DFT results

PBE gives a (100) slab of Ru3Ir intermetallic (space group Imm2, orthorhombic) (4.0 Å film) a WF of 4.68 eV.